DFT results

| Compound | Symmetry | System | Method | Remark | Result |
|---|---|---|---|---|---|
| amorphous Si3N4 film surface with NH2 and NH site densities of 4.3 and 4.3 nm⁻², respectively | - | tricarbonyl(cycloheptatriene)molybdenum adsorbed on a full inhibitor layer of acetic acid (bound by AcOH + NH2* → C2H3O2* + NH3; 4.3 per nm²), less one molecule per cell,, 1.16 nm² slab cell, gas phase at 10 Pa | transition-state theory on HSE06-D3(BJ)//r²SCAN+rVV10 | not checked against measurements; one patch of a glass that a learned potential made; the slab has a lower form; with estimated vibrations | log10 of the equilibrium fractional coverage by the intact molecule, ignoring reactions (250 °C) -6.3 |
| a-HfO2 slab with 6.7 surface OH per nm² | - | reaction [C6H6N]* + HfCp(NMe2)3 → NMe2* + [C6H6N]Hf(C5H5)(NMe2)2 (HfCp(NMe2)3 = (cyclopentadienyl)tris(dimethylamido)hafnium) at a full inhibitor layer of aniline (bound by aniline + OH* → C6H6N* + H2O; 4.2 per nm²), 1.19 nm² slab cell, gas phase at 10 Pa | transition-state theory on optB88-vdW//r²SCAN+rVV10 | not checked against measurements; from a constrained structure, not a true saddle; one patch of a glass that a learned potential made; with estimated vibrations | log10 of the rate constant of the reaction from the adsorbed state in s⁻¹ (250 °C) -25.4 |
| intermediate in the aqueous oxidation of the Si-Sn bond of SiH3-SnH3 (a cluster model of SiGeSn) by H2O2 | - | 3 further explicit waters, etchant at 1 mol/L, multistep oxidation; at this point: with the bond broken and a new group on the center | B3LYP-D4/C-PCM | - | Si-Sn distance (bond to the leaving group) 6.703 Å; Si-O distance (new bond) 1.666 Å; angle between the new bond and the bond to the leaving group 11 degrees |
| OH-terminated α-cristobalite SiO2(101) with 4.9 single Si-OH groups per nm² | - | band of the O-H stretch of weakly hydrogen-bonded OH bonded to Si (2 modes per cell) at the reacting site after the step O-H* + Si(nPr)(OMe)3 → O-Si(nPr)(OMe)2* + MeOH, cell covering 1.6 square nanometres | rev-vdW-DF2 | the product may have lower forms | mean length of the stretching bonds 0.978 Å |
| a-TiO2 slab with 4.1 surface OH per nm² | - | reaction Ru(tmm)(CO)3 → Ru(tmm)(CO)2* + CO (Ru(tmm)(CO)3 = tricarbonyl(trimethylenemethane)ruthenium) at a full inhibitor layer of trimethoxy(propyl)silane (bound by Si(nPr)(OMe)3 + H* → SiC5H13O2* + CH4O; 2.0 per nm²), cell footprint 1.46 nm² | optB88-vdW//r²SCAN+rVV10 | not checked against measurements; one patch of a glass that a learned potential made | transition-state energy (relative to the separated reactants) 0.93 eV; activation barrier (from the adsorbed state) 1.80 eV; shift of the transition-state energy by the inhibitor (inhibited less uninhibited surface, each at its best site) 0.20 eV; reaction energy (from the separated reactants to the adsorbed products) 0.48 eV; reaction energy (from the separated reactants to the separated products) 0.81 eV |
| Cl-transfer step from adsorbed WOCl to the W(110) surface, WOCl* → WO* + Cl* | - | - | harmonic transition-state theory on r²SCAN+rVV10//rev-vdW-DF2 | the same calculation in rev-vdW-DF2 missed its lab check on barriers | log10 of the forward rate constant in s⁻¹ (200 °C) 4.4; log10 of the forward rate constant in s⁻¹ (300 °C) 5.9; log10 of the forward rate constant in s⁻¹ (400 °C) 6.9; log10 of the backward rate constant in s⁻¹ (300 °C, per site at unit coverages) 10.9 |
| alpha-Al2O3 | R-3c, #167 | N_O–V_O, C1 geometry, q = -1 | RPBE at r²SCAN's lattice | - | mean distance from N to 4 Al neighbours (for the defect's N) 1.855 Å |
| free-standing defect-free graphene with one Ru adatom, at 2% biaxial tensile strain | - | - | rev-vdW-DF2 on r²SCAN+rVV10 geometries | not checked against measurements; the saddle is unconfirmed; assumes that the spin changes freely | barrier to pass through the sheet from where it lands 7.00 eV |
| amorphous mixed oxide of indium, gallium and zinc in the atomic proportions 3:1:2 | - | Zn atom (neighbours O at 1.87, 1.92, 2.00 and 2.02 Å; nearest metal Zn at 2.86 Å; 2.52 Å from the defect) at interstitial H (charge +1; as a hydroxyl; nearest metals Zn at 2.5 Å, In at 2.5 Å, Zn at 2.7 Å, In at 2.8 Å and Ga at 3.5 Å) | r²SCAN ΔSCF | not checked against measurements; a learned potential made the glass; includes a lasting rearrangement of the glass; without the cell's charged background, about 0.2 eV higher per unit of positive charge | core-level Zn 2p binding-energy shift (relative to its element's mean in the defect-free film) 0.46 eV |
| amorphous InGaZnO4 of low density (4.75 g/cm³) | - | O atom (neighbours In at 2.04 Å (which has 4 O), In at 2.13 Å (5 O), In at 2.18 Å (6 O); 3.41 Å from the defect) at an O vacancy (charge +1; the missing O was bonded to 3 In; nearest metals In at 2.1 Å, In at 2.3 Å, In at 2.5 Å, Ga at 3.2 Å and Zn at 3.6 Å) | DFT (r2SCAN) | a learned potential made the glass; it may ionize in a larger cell; this form is never the stable one in HSE06 | net s spin on the atom (in its PAW sphere) 0.006 electrons; net p spin on the atom (in its PAW sphere) 0.020 electrons |
| 4H-SiC | P63mc, #186 | O_C–F_i, 4H polytype, charge 0, spin 1/2, on the quasi-cubic site of C, about Cs symmetry, nucleus: Si with 4 C at 1.89 to 1.90 Å, 3.3 Å from the atom with the most spin | PBEsol on HSE06 geometries | the isotropic part lacks core polarization | isotropic ²⁹Si hyperfine coupling a -88.1 MHz; axial ²⁹Si hyperfine coupling b (A∥ = a + 2b) -1.62 MHz |
| gas-phase dissociation ZrCl3(NHtBu)⁺ → ZrCl3 + NHtBu⁺ (rearranged) | - | - | ωB97M-V//ωB97X-D3(BJ) | not checked against measurements | dissociation energy at 0 K 0.29 eV |
| Hf0.5Zr0.5O2:Sr (3.12 cat%) in the monoclinic P21/c phase with compensating V_O on 1.56% of sites | - | film constrained in plane to the (001) net of the polar phase, biaxially strained by +1%, own lowest-energy orientation, alloy modeled by one Zr16Hf15SrO63 SQS | DFT-LDA | not checked against measurements | shortest edge of the pseudocubic cell 5.053 Å; middle edge of the pseudocubic cell 5.197 Å; longest edge of the pseudocubic cell 5.259 Å |
| a regular Si-Si bond near the interface of SiO2 on Si(001) | - | 0.2 Å into the amorphous SiO2 from interface 2, total charge +1, reaction: Si-H-Si → Si-Si + H on a nearby anion | DFT (r2SCAN) | one path at one site in one model; not checked against measurements | forward barrier 1.59 eV |
| Ir | Fm-3m, #225 | ISF lying in the (111) plane, ε_zz = −3% (z ∥ plane normal), enthalpy at the corresponding fixed σ_zz | RPBE on r²SCAN geometries | not checked against measurements | fault energy 353 mJ/m² |
| B-doped α-PbO2-type TiO2 (2 B_Ti + 1 V_O per 12 f.u.) | - | lowest in energy of the arrangements tried, cell shape and volume relaxed | DFT-LDA | the same calculation in r2SCAN+rVV10 missed its lab check; the rutile cell is partly reconstructed; the rutile cell can't hold a distortion that may lower it; these methods wrongly put other TiO2 phases below rutile; the α-PbO2-type cell's phonons weren't tested | energy relative to the rutile phase 14.7 meV per formula unit |